When a substitutional fluorine impurity at the oxygen site in IrO2 (#205) (1/16 substitution) is calculated with vdW-DF-C09, the D(E) averaged from about 0.4 eV below to about 0.4 eV above EF is 0.601 states/eV per atom.
We ran r²SCAN on a neutral Co vacancy in La9Co2Sn3 (P-3m1) (28-atom cell) and found that its average outward displacement of the defect's nearest neighbors is -0.049 Å and its maximum host-atom displacement is 0.116 Å.
When a substitutional iridium impurity at the tantalum site (6-fold site) in Ta3B2 (#127) (1/18 substitution) is calculated with r2SCAN+rVV10, the D(E) averaged from about 0.4 eV below to about 0.4 eV above EF is 0.264 states/eV per atom.
We ran GGA-PBEsol on the FeCoSi (10-10) surface (#189) (5.1 Å thick film) and found that its average nearest-neighbor distance is 2.260 Å, its distance between the top and bottom atomic planes of the slab is 3.519 Å and its shortest interatomic distance d_min is 2.208 Å.
When a neutral P-on-Co antisite in KH2CoPO5 (Pmn21) (40-atom cell) is calculated with HSE06 (remark: doubtful), the calculated largest energy gap near the Fermi level is 1.299 eV.
When a neutral Co vacancy (site 1 of 2) in RuCo3Si8 (Fmmm) (24-atom cell, from the pure elements) is calculated with GGA-PBEsol, the ΔEf is 2.21 eV.
We ran r2SCAN+SOC on Ca3Pd4Sn2 (C2/m) (remark: doubtful) and found that its D(E) averaged from about 0.4 eV below to about 0.4 eV above EF is 0.428 states/eV per atom.
When a neutral As vacancy in Sc4BiAsSe2 (P2/m) (32-atom cell) is calculated with HSE06, the D(E) averaged from about 0.4 eV below to about 0.4 eV above EF is 0.393 states/eV per atom.
When a neutral Cu vacancy (5-fold site) in K2Y4Cu4Se9 (C2/m) (38-atom cell) is calculated with r²SCAN, the average outward displacement of the defect's nearest neighbors is 0.005 Å and the maximum host-atom displacement is 0.112 Å.
We ran HSE06 on Sr6Ca6SnSi5 (#174) and found that its calculated band gap is 0.37 eV.
We ran HSE06+D3(BJ) on a nanosheet of AgSCO3F3 (#148) (2L) and found that its calculated direct gap Eg,dir is 5.377 eV.
We ran r²SCAN on the Nb2Co7 (001) surface (#12) (5.8 Å thick film) and found that its D(E) averaged from about 0.2 eV below to about 0.2 eV above EF is 1.250 states/eV per atom, its degree of spin polarisation around EF is -51.89 % and its maximum site-projected spin moment is 1.820 Bohr magnetons.
We ran OFR2 on a substitutional carbon impurity at the oxygen site in Sc3SnO (#221) (1/8 substitution) and found that its D(E) averaged from about 0.4 eV below to about 0.4 eV above EF is 0.909 states/eV per atom.
When the (010) surface of Ru3CuAl8 (Immm) (12.5 Å film) is calculated with HSE06, the D(E) averaged from about 0.2 eV below to about 0.2 eV above EF is 0.141 states/eV per atom.
We ran PET-OMAD-S (machine-learned potential) on V10CuAu (#12) and found that its formation energy per atom is 0.00 eV atom⁻¹.
When a substitutional magnesium impurity at the indium site in SrScPt2In (#119) (1/5 substitution) is calculated with EV93, the D(E) averaged from about 0.4 eV below to about 0.4 eV above EF is 0.632 states/eV per atom.
We ran Hartree-Fock on a neutral Sb-on-Ga antisite (next to 2 P and 2 Sb) in InGaPSb (Pmm2) (32-atom cell) and found that its calculated largest energy gap near the Fermi level is 5.423 eV and its calculated electronic gap between occupied and empty levels is 5.423 eV.
We ran GGA-PBEsol on a slab model of the (0001) surface of EuHg3 (thickness ~8 Å, Cd replacing the outermost Eu atoms) and found that its work function is 4.00 eV.
We ran HSE06 on La3BiIn4O12 (#6) and found that its ΔE_mix vs. Pnma BiInO3 and Pnma LaInO3 is 2.491 meV/atom.
We ran GGA-PBEsol on SrIrNi (#74) and found that its D(E) averaged from about 0.4 eV below to about 0.4 eV above EF is 0.780 states/eV per atom.
We ran r²SCAN on a substitutional silicon impurity at the gallium site in LaRh2GaGe (#107) (1/5 substitution) and found that its substitutional energy is -0.61 eV.
We ran HSE12s on the InAl4As3Sb2 (100) surface (#44) (8.4 Å thick film) and found that its conduction band minimum below the vacuum level is 4.02 eV.
When the In2BSb3 (100) surface (#119) (4.2 Å thick film) is calculated with r²SCAN, the VBM depth below vacuum is 4.38 eV.
We ran GGA-PBEsol on La3Y2LuO9 (#156) and found that its bulk modulus B is 106 GPa.
When Rb2GeClI2Br (#71) is calculated with HSE06 (remark: doubtful: the cell and its end members may not have kept one structure), the ΔE_mix vs. Immm Rb2GeClBr3 and Immm Rb2GeClI3 is -16.02 meV/atom.
When TaNbPd6 (#187) is calculated with HSE06, the D(E) averaged from about 0.4 eV below to about 0.4 eV above EF is 0.363 states/eV per atom, the Hill shear modulus is 92.84 GPa, the E_VRH is 244.3 GPa, the highest zone-center phonon frequency of the computed cell is 241.3 1/cm, the polycrystalline Poisson's ratio ν (Hill average) is 0.316 and the vL (polycrystal) is 5.254 km/s.
When a substitutional magnesium impurity at the lithium site in LiRuO3 (#167) (1/8 substitution) is calculated with GGA-PBEsol (remark: doubtful: a missing or small moment may come from starting with too little spin, or none), the D(E) averaged from about 0.4 eV below to about 0.4 eV above EF is 0.614 states/eV per atom.
When the NiZnAs (001) surface (#129) (22.1 Å thick film) is calculated with r²SCAN, the surface formation energy is 0.99 J/m^2.
When the anti-CdCl2-type Cs2O (11-20) surface (#166) (6.2 Å thick film) is calculated with r²SCAN, the average nearest-neighbor distance is 2.659 Å, the distance between the top and bottom atomic planes of the slab is 4.408 Å and the shortest interatomic distance d_min is 2.578 Å.
We ran r2SCAN+rVV10 on a neutral nickel monovacancy (site 3 of 5) in MnFeNi14 (#123) (supercell of 32 atoms) and found that its D(E) averaged from about 0.4 eV below to about 0.4 eV above EF is 0.930 states/eV per atom, its degree of spin polarisation around EF is -68.03 %, its M_tot per cell is 32.71 Bohr magnetons and its maximum site-projected spin moment is 3.587 Bohr magnetons.
When TaWMo3S10 (#8) is calculated with r2SCAN+D3(BJ), the calculated band gap is 0.00 eV.
When the ZrCuGe (001) surface (#62) (11.0 Å thick film) is calculated with HISS, the calculated band gap is 0.00 eV.